First-principles data

monoclinic hafnium oxide, substitutional Al impurity at the Hf site paired with a substitutional S impurity at the O site, charge -1, on the O site with 4 Hf at 2.14 to 2.25 Å, atom: Al with 4 O at 1.80 to 1.99 Å and 1 S at 2.24 Å, part of the defect / HSE06 ΔSCF on r2SCAN geometries (remark: such values missed their lab check, which had only other elements) / core-level Al 2p binding-energy shift (relative to Al on Hf's site at charge -1) -0.77 eV